DFT results

compound, symmetry, system, method, remark, result
WRu2Zn, "Fm-3m, cubic", -, r2SCAN+SOC, -, density of states within about 0.2 eV of the Fermi level 0.128 states/eV per atom
Sc2PTe2, R-3m, "sheet, 3 layers", HSE06+D3(BJ), -, density of states within about 0.2 eV of the Fermi level 0.377 states/eV per atom
Ti5WZn2, I4/mmm, "(100) surface, 6.8 Å film", HISS, -, density of states within about 0.2 eV of the Fermi level 0.708 states/eV per atom
EuRu2As2, "I4/mmm, tetragonal", -, hybrid DFT (HSE06), -, density of states within about 0.2 eV of the Fermi level 0.262 states/eV per atom; spin polarisation near the Fermi level 16.55 %; largest spin moment on one atom 6.947 μB
YScRuAg, "P4mm, tetragonal", "(110) facet, 11.7 Å thick film", DFT (r2SCAN), -, density of states within about 0.2 eV of the Fermi level 0.661 states/eV per atom
SrGa5, P6/mmm, "(11-20) surface, 11.4 Å film", hybrid DFT (HSE06), doubtful, density of states within about 0.2 eV of the Fermi level 0.385 states/eV per atom
Y2ZnIn, "Fm-3m, cubic", -, DFT (r2SCAN), -, density of states within about 0.2 eV of the Fermi level 0.637 states/eV per atom; mean Fermi velocity 3.807 10⁵ m/s
BaCd, "Pm-3m, cubic", -, DFT (PBEsol), -, density of states within about 0.2 eV of the Fermi level 0.711 states/eV per atom; mean Fermi velocity 6.299 10⁵ m/s
ZrAu3, Pmmn, "(100) surface, 12.0 Å film", r2SCAN+SOC, -, density of states within about 0.2 eV of the Fermi level 0.572 states/eV per atom
SrPt2In2, C2/m, -, r2SCAN+SOC, -, density of states within about 0.2 eV of the Fermi level 0.413 states/eV per atom
CrPd4, I4/m, "(001) surface, 5.8 Å film", DFT (PBEsol), not the ground state, density of states within about 0.2 eV of the Fermi level 1.326 states/eV per atom; spin polarisation near the Fermi level 61.78 %; largest spin moment on one atom 3.241 μB
HfV2P, "Cmcm, orthorhombic", "(100) facet, 8.3 Å thick film", r2SCAN+SOC, -, density of states within about 0.2 eV of the Fermi level 0.741 states/eV per atom